Relaxed structures from a DFT study of these cases:
- (1,3-cyclohexadiene)(p-cymene)ruthenium adsorbed on a full inhibitor layer of butanethiol (bound by BuSH → C4H9S* + ½ H2; 5.6 per nm²) on bare TiN(100)
- the reaction [C4H9S]* + Ru(cymene)(chd) → [C4H9S]Ru(cymene)* + chd (Ru(cymene)(chd) = (1,3-cyclohexadiene)(p-cymene)ruthenium) at a full inhibitor layer of butanethiol (bound by BuSH → C4H9S* + ½ H2; 5.6 per nm²) on bare TiN(100)
- the reaction Ru(cymene)(chd) → Ru(chd)* + cymene* (Ru(cymene)(chd) = (1,3-cyclohexadiene)(p-cymene)ruthenium) at a full inhibitor layer of butanethiol (bound by BuSH → C4H9S* + ½ H2; 5.6 per nm²) on bare TiN(100)
- the reaction Ru(cymene)(chd) → Ru(cymene)* + chd* (Ru(cymene)(chd) = (1,3-cyclohexadiene)(p-cymene)ruthenium) at a full inhibitor layer of butanethiol (bound by BuSH → C4H9S* + ½ H2; 5.6 per nm²) on bare TiN(100)
- (1,3-cyclohexadiene)(p-cymene)ruthenium adsorbed on a full inhibitor layer of butanethiol (bound by BuSH → C4H9S* + ½ H2; 5.6 per nm²), less one molecule per cell, on bare TiN(100)
- the reaction [C4H9S]* + Ru(cymene)(chd) → [C4H9S]Ru(cymene)* + chd (Ru(cymene)(chd) = (1,3-cyclohexadiene)(p-cymene)ruthenium) at a full inhibitor layer of butanethiol (bound by BuSH → C4H9S* + ½ H2; 5.6 per nm²), less one molecule per cell, on bare TiN(100)
- the reaction Ru(cymene)(chd) → Ru(chd)* + cymene* (Ru(cymene)(chd) = (1,3-cyclohexadiene)(p-cymene)ruthenium) at a full inhibitor layer of butanethiol (bound by BuSH → C4H9S* + ½ H2; 5.6 per nm²), less one molecule per cell, on bare TiN(100)
- the reaction Ru(cymene)(chd) → Ru(cymene)* + chd* (Ru(cymene)(chd) = (1,3-cyclohexadiene)(p-cymene)ruthenium) at a full inhibitor layer of butanethiol (bound by BuSH → C4H9S* + ½ H2; 5.6 per nm²), less one molecule per cell, on bare TiN(100)

They can include metastable forms and reference structures, such as a clean host or a free molecule. Learned potentials proposed many of the starting structures, and made any amorphous part.

A slab (C52H103N80RuS9Ti80), relaxed in r2SCAN+rVV10 with the first 80 atoms held:
325
Lattice="13.3585 0 0 0 13.3585 0 0 0 32.5" pbc="T T F"
N 0 0 6
N 6.679 0 6
Ti 4.676 0.668 6
Ti 11.355 0.668 6
N 2.672 1.336 6
N 9.351 1.336 6
Ti 0.668 2.004 6
Ti 7.347 2.004 6
N 5.343 2.672 6
N 12.023 2.672 6
Ti 3.34 3.34 6
Ti 10.019 3.34 6
N 1.336 4.008 6
N 8.015 4.008 6
Ti 6.011 4.676 6
Ti 12.691 4.676 6
N 4.008 5.343 6
N 10.687 5.343 6
Ti 2.004 6.011 6
Ti 8.683 6.011 6
N 0 6.679 6
N 6.679 6.679 6
Ti 4.676 7.347 6
Ti 11.355 7.347 6
N 2.672 8.015 6
N 9.351 8.015 6
Ti 0.668 8.683 6
Ti 7.347 8.683 6
N 5.343 9.351 6
N 12.023 9.351 6
Ti 3.34 10.019 6
Ti 10.019 10.019 6
N 1.336 10.687 6
N 8.015 10.687 6
Ti 6.011 11.355 6
Ti 12.691 11.355 6
N 4.008 12.023 6
N 10.687 12.023 6
Ti 2.004 12.691 6
Ti 8.683 12.691 6
Ti 0 0 8.112
Ti 6.679 0 8.112
N 4.676 0.668 8.112
N 11.355 0.668 8.112
Ti 2.672 1.336 8.112
Ti 9.351 1.336 8.112
N 0.668 2.004 8.112
N 7.347 2.004 8.112
Ti 5.343 2.672 8.112
Ti 12.023 2.672 8.112
N 3.34 3.34 8.112
N 10.019 3.34 8.112
Ti 1.336 4.008 8.112
Ti 8.015 4.008 8.112
N 6.011 4.676 8.112
N 12.691 4.676 8.112
Ti 4.008 5.343 8.112
Ti 10.687 5.343 8.112
N 2.004 6.011 8.112
N 8.683 6.011 8.112
Ti 0 6.679 8.112
Ti 6.679 6.679 8.112
N 4.676 7.347 8.112
N 11.355 7.347 8.112
Ti 2.672 8.015 8.112
Ti 9.351 8.015 8.112
N 0.668 8.683 8.112
N 7.347 8.683 8.112
Ti 5.343 9.351 8.112
Ti 12.023 9.351 8.112
N 3.34 10.019 8.112
N 10.019 10.019 8.112
Ti 1.336 10.687 8.112
Ti 8.015 10.687 8.112
N 6.011 11.355 8.112
N 12.691 11.355 8.112
Ti 4.008 12.023 8.112
Ti 10.687 12.023 8.112
N 2.004 12.691 8.112
N 8.683 12.691 8.112
Ti 4.695 0.655 10.211
Ti 11.374 0.673 10.221
N 2.678 1.335 10.233
Ti 0.653 1.997 10.206
Ti 7.364 2.023 10.24
Ti 10.023 3.321 10.247
Ti 5.997 4.662 10.242
Ti 12.7 4.684 10.224
N 10.681 5.346 10.241
Ti 1.981 6.005 10.237
Ti 8.664 6.025 10.21
Ti 4.681 7.336 10.237
Ti 11.338 7.371 10.22
Ti 0.678 8.688 10.225
Ti 7.329 8.679 10.234
Ti 3.332 10.001 10.23
Ti 10.024 10.033 10.221
Ti 12.677 11.345 10.231
Ti 6.027 11.357 10.222
Ti 2.017 12.666 10.203
Ti 8.676 12.7 10.244
N 6.686 0.012 10.267
N 9.362 1.332 10.28
N 5.342 2.666 10.272
N 12.026 2.68 10.265
Ti 3.337 3.361 10.254
N 1.329 4.001 10.273
N 8.016 4.015 10.277
N 3.993 5.346 10.28
N 6.671 6.669 10.271
N 13.344 6.691 10.265
N 2.672 7.999 10.273
N 9.337 8.031 10.261
N 5.336 9.353 10.269
N 12.024 9.35 10.265
N 1.331 10.685 10.263
N 8.02 10.684 10.269
N 4.019 12.005 10.257
N 10.683 12.036 10.269
N 0.011 13.341 10.262
N 4.623 0.62 12.244
Ti 2.691 1.333 12.212
N 0.714 1.936 12.229
Ti 10.678 5.347 12.222
N 8.724 6.055 12.241
N 2.078 12.699 12.226
N 11.446 0.694 12.253
N 7.422 2.041 12.293
N 5.938 4.64 12.303
N 12.65 4.741 12.3
N 1.908 5.98 12.294
N 11.275 7.34 12.274
N 4.725 7.373 12.271
N 0.718 8.71 12.265
N 7.277 8.653 12.293
N 3.274 9.98 12.291
N 10.075 10.058 12.254
N 12.631 11.328 12.296
N 6.072 11.386 12.254
N 8.621 12.668 12.297
Ti 6.669 0.04 12.367
Ti 9.392 1.337 12.391
Ti 5.344 2.666 12.381
Ti 12.069 2.668 12.381
N 3.326 3.327 12.441
N 10.038 3.348 12.426
Ti 1.279 4.002 12.369
Ti 8.02 4.028 12.391
Ti 3.972 5.336 12.396
Ti 6.689 6.648 12.379
Ti 13.326 6.717 12.371
Ti 2.683 7.983 12.371
Ti 9.326 8.058 12.368
Ti 12.032 9.334 12.371
Ti 5.336 9.368 12.378
Ti 1.333 10.708 12.373
Ti 8.027 10.679 12.373
Ti 4.032 11.979 12.356
Ti 10.683 12.057 12.378
Ti 0.034 13.315 12.369
S 10.273 0.118 14.509
S 6.067 1.466 14.515
S 0.046 2.94 14.526
S 7.634 5.437 14.532
S 3.587 6.71 14.525
S 12.92 8.109 14.537
S 8.93 9.475 14.513
S 4.933 10.785 14.513
S 0.968 12.147 14.495
H 3.913 0.404 14.726
H 1.394 5.919 15.142
H 8.07 12.662 15.071
H 11.721 4.537 15.183
H 5.484 4.583 15.208
H 10.723 7.323 15.197
H 6.755 8.655 15.177
H 2.766 9.933 15.167
H 12.151 11.359 15.178
C 4.609 0.889 15.425
H 3.506 2.739 15.496
C 8.984 12.879 15.636
C 12.467 3.943 15.722
C 6.43 4.768 15.727
C 2.343 6.04 15.676
C 11.676 7.483 15.716
C 7.707 8.824 15.693
C 3.715 10.11 15.686
C 13.101 11.543 15.693
H 2.68 5.047 15.989
H 8.074 7.847 16.018
H 4.095 9.136 16.005
H 4.946 0.101 16.103
H 6.813 3.8 16.058
H 12.031 6.517 16.076
H 0.104 10.578 16.057
H 9.334 11.934 16.056
H 8.354 1.47 16.247
C 3.908 1.994 16.196
H 11.177 2.306 16.223
H 13.16 4.634 16.21
H 12.531 0.117 16.428
H 2.062 0.921 16.406
H 1.746 7.911 16.531
H 11.062 9.375 16.525
H 7.069 10.696 16.526
H 3.029 11.957 16.532
H 9.905 5.171 16.582
H 5.794 6.646 16.551
C 8.709 0.549 16.72
C 11.818 3.023 16.749
H 4.633 2.516 16.829
H 9.102 3.624 16.812
C 12.921 12.535 16.831
C 6.224 5.705 16.908
C 2.184 6.968 16.874
C 11.501 8.44 16.887
C 7.527 9.765 16.875
C 3.519 11.041 16.874
C 2.784 1.427 17.056
H 9.643 0.796 17.239
H 12.61 2.438 17.226
H 1.61 3.234 17.243
H 6.798 13.051 17.201
C 9.724 4.375 17.306
H 3.177 7.208 17.271
H 12.49 8.69 17.291
H 8.512 10.03 17.277
H 4.5 11.334 17.27
H 0.54 12.763 17.27
H 7.197 5.947 17.351
H 4.341 4.875 17.541
H 11.022 11.756 17.479
H 0.342 6.117 17.6
H 9.658 7.581 17.602
H 5.695 8.89 17.585
H 1.723 10.102 17.597
C 7.678 0.07 17.734
H 3.202 0.66 17.718
C 11.01 3.749 17.821
C 2.075 2.481 17.887
C 11.995 12.005 17.919
C 5.32 5.098 17.978
C 1.335 6.371 17.989
C 10.64 7.858 18.003
C 6.681 9.152 17.985
C 2.702 10.402 17.991
H 6.799 2.003 18.139
H 9.135 4.807 18.121
H 5.736 4.135 18.298
H 11.637 4.507 18.309
H 1.789 5.428 18.313
H 7.136 8.208 18.304
H 3.193 9.476 18.311
H 12.4 11.065 18.311
H 8.084 12.578 18.293
H 11.096 6.924 18.359
H 1.289 2.041 18.504
H 2.768 2.995 18.56
H 10.766 3.024 18.606
H 11.385 0.578 18.69
C 7.268 1.182 18.688
H 10.017 9.762 18.838
H 4.715 6.964 18.914
H 0.717 8.244 18.899
H 6.054 11.017 18.905
H 1.98 12.233 18.91
C 11.811 12.999 19.057
H 8.141 1.59 19.205
C 5.147 5.999 19.194
C 1.177 7.296 19.189
C 10.469 8.824 19.168
C 6.523 10.071 19.188
C 2.514 11.321 19.19
H 6.561 0.833 19.444
H 0.327 4.279 19.472
H 12.769 13.238 19.525
H 2.147 7.527 19.638
H 11.435 9.074 19.615
H 7.494 10.306 19.631
H 3.478 11.62 19.609
H 6.109 6.202 19.672
H 11.147 12.611 19.834
H 4.493 5.541 19.939
H 0.551 6.837 19.958
H 9.834 8.404 19.952
H 5.905 9.61 19.963
H 1.943 10.832 19.983
H 12.251 2.322 20.142
H 10.224 5.421 20.175
H 9.492 3.187 20.371
C 0.383 3.831 20.457
C 12.978 2.689 20.863
H 11.753 7.195 21.03
H 0.975 1.03 21.072
H 7.145 2.956 21.165
H 7.653 4.651 21.157
C 10.563 5.39 21.205
C 9.282 3.231 21.446
H 1.695 5.338 21.375
H 8.904 1.107 21.481
C 1.143 4.413 21.511
C 7.826 3.678 21.62
C 0.287 1.614 21.701
C 11.447 6.388 21.685
H 10.553 1.55 21.963
C 9.503 1.839 22.027
C 10.202 4.287 22.016
Ru 12.432 4.44 22.009
H 12.892 0.908 22.06
H 7.576 3.761 22.681
C 0.976 3.762 22.776
H 0.05 7.874 22.752
H 2.084 1.918 22.899
C 1.038 2.251 22.876
C 11.906 6.369 23.03
H 9.195 1.79 23.074
C 10.683 4.236 23.354
H 1.379 4.291 23.639
C 12.802 7.449 23.553
H 0.596 1.94 23.826
C 11.522 5.273 23.84
H 10.434 3.404 23.998
H 12.216 8.261 23.994
H 0.113 7.066 24.324
H 11.926 5.198 24.843
